Calculated properties

GaN [P63mc], ordered alloy with Mg on 1 of 8 Ga sites, wurtzite structure, neutral Ga7MgN8 cell of symmetry P3m1, in tension along [0001], other stresses relaxed by r²SCAN (remark: run without spin, though a magnetic state lies lower at the highest stress) -> interatomic distance of the most elongated Ga-N neighbor pair at 0% strain in tension 1.968 Å, interatomic distance of the most elongated Ga-N neighbor pair at 1% strain in tension 1.978 Å, interatomic distance of the most elongated Ga-N neighbor pair at 2.5% strain in tension 1.995 Å, interatomic distance of the most elongated Ga-N neighbor pair at 5% strain in tension 2.030 Å, interatomic distance of the most elongated Ga-N neighbor pair at 7.5% strain in tension 2.077 Å, interatomic distance of the most elongated Ga-N neighbor pair at 10% strain in tension 2.140 Å